First-principles data

Task: estimate the r2SCAN meta-GGA result for LiZrPtGa (F-43m).
Answer: median optical transition energy 3.368 eV

Q: What does HSE06 hybrid DFT give for La₃SnN₂ (I4/mmm) (remark: doubtful: it includes the strain energy of another functional's geometry)?
A: The E_f is -1.19 eV/atom.